Simulation summary

PrY₃V₄O₁₆ (space group No. 21) | r²SCAN | conduction-band density-of-states effective mass: 1.2 mₑ | effective density of states in the conduction band at 300 K: 3.3e+19 cm^-3 | energy difference between the first and second conduction bands: 0.35 eV | effective hole mass: 4.8 mₑ | hole density-of-states effective mass: 6.4 mₑ | effective density of states at the valence band edge at 300 K: 4.1e+20 cm^-3
Na₂IrCuH₆ (space group No. 164) | HSE06 | computed direct gap Eg^dir: 2.76 eV | computed Eg (with SOC): 2.43 eV | computed direct gap Eg,dir with spin-orbit coupling included: 2.79 eV
La₃PtSi₃ (space group No. 44) | r²SCAN (remark: metallic, and in good metals electrons carry most of the heat) | Pugh's ductility index (B/G): 2.20 | P-wave velocity VP: 4.23 km/s | S-wave velocity VS: 2.25 km/s | Debye sound velocity vD: 2.52 km/s | T_Debye: 258 K | κ_min: 0.58 W/(m·K)
D019 Co₃Pt (space group No. 194) | r²SCAN | volume scaling exponent of the magnetic moment: 0.41 | bulk modulus: 229 GPa
Ba₄NTe₂ (space group No. 139) | r2SCAN+rVV10 | 5p orbital population per Ba atom (occupied states): 6.0 | barycentre of the filled part of the Ba 5p band referenced to the Fermi energy: -14.87 eV | 2p orbital population per N atom (occupied states): 4.8 | barycentre of the filled part of the N 2p band referenced to the Fermi energy: -2.34 eV | 5s orbital population per Te atom (occupied states): 1.9 | barycentre of the filled part of the Te 5s band referenced to the Fermi energy: -12.19 eV
TlCeP2S6 (space group P21/c) | r²SCAN | mean atomic volume: 25 Å3/atom
TlAcSnCl₆ (space group No. 102) | r2SCAN+rVV10 | formation energy per atom: -1.9 eV/atom
hafnium tritelluride (space group No. 63) | r2SCAN+rVV10 (remark: elastically unstable) | D_calc: 7.88 g/cc
Mg3VN3 (space group Cmcm) | r2SCAN shifted to the HSE06 gap | n(0): 3.19 | optical dielectric constant: 10.2 | Δn(λ → ∞): 1.862 | 589 nm birefringence: 0.735 | direct absorption onset at α = 1 μm⁻¹: 1.40 eV | computed excess of the optical onset over the energy gap: 0.00 eV
GdY₂Mg₃ZnTl₂ (space group No. 38) | r²SCAN | mean atomic volume: 25 Å3/atom
Ni5InSe (space group P4/mmm) | r²SCAN | shear modulus: 49.9 GPa | E: 136 GPa | Poisson coefficient: 0.36 | D_calc: 8.92 g/cc | bulk modulus: 163 GPa | Ranganathan–Ostoja-Starzewski anisotropy index: 0.52
Na2SrZrF8 (space group I-4) | r²SCAN | conduction-band density-of-states effective mass: 40 mₑ | effective density of states in the conduction band at 300 K: 6.4e+21 cm^-3 | energy difference between the first and second conduction bands: 0.73 eV | effective hole mass: 14 mₑ | hole density-of-states effective mass: 20 mₑ | effective density of states at the valence band edge at 300 K: 2.3e+21 cm^-3